Calculated properties

formula, case, theory, remark, result
"dried amorphous SiO2 surface with strained, exposed Si and a free OH density of 1.4 nm⁻²", "O atom (bonded to H and C; donating an H bond to O) of intact adsorbed EtCOOH, coverage = 0.69/nm2", PBEsol ΔSCF on r2SCAN+rVV10 geometries, "its lab check passed, but had no case like this; one small patch, and a learned potential made the glass; the surface is metastable, as it has a lower form; at best metastable, as a reacted form is lower", O 1s XPS binding energy referred to the vacuum level of the surface before adsorption and calibrated to a single measured peak 539.79 eV; ΔEB(O 1s) relative to the substrate line 1.62 eV
amorphous Al2O3 with a surface OH density of 7.2 nm⁻², "O atom (bonded to C, and to Al of the surface) of intact adsorbed acetic acid, coverage = 0.90/nm2", HSE06 ΔSCF on r2SCAN+rVV10 geometries, "one small patch, and a learned potential made the glass; the surface is metastable, as it has a lower form", O 1s XPS binding energy referred to the vacuum level of the surface before adsorption and calibrated to a single measured peak 538.16 eV; ΔEB(O 1s) relative to the substrate line 2.17 eV
aminated (001) surface of monoclinic HfO2 with 3.8 bridging NH2 and 3.8 bridging OH groups per nm², "O atom (bonded to C, and to 2 Hf of the surface) of intact adsorbed acetic acid, coverage = 0.95/nm2", HSE06 ΔSCF on r2SCAN+rVV10 geometries, "its lab check passed, but had no case like this; the surface is metastable, as it has a lower form; at best metastable, as a reacted form is lower; a bond of the surface opens", O 1s XPS binding energy referred to the vacuum level of the surface before adsorption and calibrated to a single measured peak 535.93 eV; ΔEB(O 1s) relative to the substrate line 1.24 eV
"bare, unpassivated amorphous InGaZnO4", "surface O atom (bonded to Ga and In, and to Si of the adsorbate; 0.1 Å below the adsorbate-free surface's top heavy atom) beside intact adsorbed trisilylamine, coverage = 0.86/nm2", HSE06 ΔSCF on r2SCAN+rVV10 geometries, "its lab check passed, but had no case like this; one small patch, and a learned potential made the glass; at best metastable, as a reacted form is lower", O 1s XPS binding energy referred to the vacuum level of the surface before adsorption and calibrated to a single measured peak 536.93 eV; ΔEB(O 1s) relative to the substrate line 0.88 eV
bare (100)-oriented silicon surface with asymmetric dimers in a primitive (2×2) pattern, "O atom (in Cl2OW; bonded to W, and to Si of the surface) of reacted WOCl4 (split into Cl2OW (on Si) and 2 × Cl (on Si)), coverage = 0.85/nm2", r2SCAN ΔSCF on r2SCAN+rVV10 geometries, "its lab check passed, but had no case like this; other products may be lower; less sure, as electrons probably drifted into a level that the hole pulls down", O 1s XPS binding energy referred to the vacuum level of the surface before adsorption and calibrated to a single measured peak 536.66 eV